Computed values

PBEsol run on BaLaPd2Ga2 (space group P-3m1), (11-20) surface, 4.5 Å film finished: mean NN distance = 2.719 Å, separation of the film's two opposite outermost atomic planes = 3.144 Å, minimum interatomic distance = 2.547 Å
HSE12 run on SrY2F8(001) surface (space group C2), 15.4 Å slab finished: calculated lowest direct bandgap = 8.982 eV
HSE06 run on Y5Rh2Pt (space group Fmmm), neutral Y-on-Rh antisite defect, calculated in a cell of 32 atoms finished: average DOS within approximately ±0.4 eV of the Fermi level = 0.765 states/eV per atom
PBEsol run on Ca3SeC3(11-20) surface (space group P-6m2), 4.0 Å slab finished: IP = 3.13 eV
HSE06 run on NbMo3 (space group Immm) finished: formation enthalpy = -0.10 eV/atom
PBEsol run on LiCdInTe2Se (space group P1) finished: G_Hill = 12.28 GPa, Hill Young's modulus E_H = 32.46 GPa, formation energy referenced to the Cm phases of LiCdInSe3 and LiCdInTe3 = -9.302 meV atom⁻¹, ν (Hill average) = 0.321, longitudinal acoustic velocity (polycrystalline average) = 3.010 km/s, transverse elastic wave velocity in the polycrystal = 1.544 km/s
EAM (force field) run on CoAgAl2 (space group I-4m2) (remark: doubtful: it relaxed to a cell whose proportions differ from the given one's by over 8%) finished: cell volume per atom = 15.4 Å3/atom
PBEsol run on ZrPtPd2 (space group P4/mmm) (remark: doubtful: the average over energy may be far from the value at the Fermi level itself, and can even change the other way) finished: average DOS within approximately ±0.4 eV of the Fermi level = 0.465 states/eV per atom
HSE06 run on CuTiGe (space group I4/mmm) (remark: doubtful: it includes the strain energy of another functional's geometry) finished: formation enthalpy = -0.49 eV/atom
r2SCAN+D3(BJ) run on α-PbO2-type SnO2, Sn-site B, 1 out of 8 finished: net μ_spin per cell = 1 μB, maximum atom-resolved spin moment = 0.555 μB
PBEsol run on Ag2RuBr6, neutral vacant Ag site in a sheet, calculated in a cell of 36 atoms finished: height difference Δz between the highest and lowest atoms = 2.883 Å, mean radial shift ⟨Δr⟩ of the defect's first neighbours (negative if inward) = 0.021 Å, maximum change in position of a host atom = 0.058 Å
HSE06@PBE run on anatase HfO2(110) surface, 5.6 Å slab finished: electron affinity (EA) = 2.42 eV [lab value: HfO2 (phase not stated): electron affinity 2.7 eV]
PBEsol run on Sc5Si3 (space group P6_3/mcm), Sc-site Mo (15-fold site), 1 out of 20 finished: ΔE_sub = 1.22 eV
HSE06 run on HgGa2Se2Te2 (space group C2), neutral Se vacancy, 35-atom cell, from the pure elements finished: defect formation energy = 2.34 eV
LDA run on La3Rh2 (space group R-3) finished: average DOS within approximately ±0.4 eV of the Fermi level = 0.841 states/eV per atom
rVV10 run on Ta2W2O11 (space group R-3m), isolated sheet, number of layers: 1 finished: IP = 8.95 eV